[r2SCAN+rVV10] KNdSiS4 (space group P21): isochoric specific heat at 298 K = 0.454 J/(g K)
[r2SCAN] BaCuScS3 (space group No. 63): isochoric specific heat at 298 K = 0.405 J/(g K)
[r2SCAN] MgZn2S3 (space group No. 44): isochoric specific heat at 298 K = 0.531 J/(g K)
[r2SCAN] LaAgOTe (space group No. 129): isochoric specific heat at 298 K = 0.238 J/(g K)
[r2SCAN] SrMg2S3 (space group P-3m1): isochoric specific heat at 298 K = 0.593 J/(g K)
[r2SCAN+U] Co3(C2O4)(SeO3)2 (space group No. 12): isochoric specific heat at 298 K = 0.570 J/(g K)
[r2SCAN+rVV10] NbCl4 (niobium tetrachloride) (space group No. 12): isochoric specific heat at 298 K = 0.484 J/(g K)
[r2SCAN+rVV10] Ba2BiInS5 (space group No. 36): isochoric specific heat at 298 K = 0.279 J/(g K)
[r2SCAN] HgZnO2 (space group Pna21): isochoric specific heat at 298 K = 0.278 J/(g K)
[r2SCAN+rVV10] Pb2CdO2Br2 (space group No. 12): isochoric specific heat at 298 K = 0.224 J/(g K)
[r2SCAN+rVV10] Tl2C2O4 (thallium(I) oxalate) (space group No. 14): isochoric specific heat at 298 K = 0.274 J/(g K)
[r2SCAN] CaZr(AsO4)2 (space group No. 119): isochoric specific heat at 298 K = 0.530 J/(g K)
[r2SCAN] K(HF)(H2PO4) (space group No. 14): isochoric specific heat at 298 K = 0.873 J/(g K)
[r2SCAN+rVV10] Ca4Se3S (space group No. 13): isochoric specific heat at 298 K = 0.438 J/(g K)
[r2SCAN] TlRaIO6 (space group P312): isochoric specific heat at 298 K = 0.268 J/(g K)
[r2SCAN] Gd3(BO3)2F3 (space group No. 15): isochoric specific heat at 298 K = 0.387 J/(g K)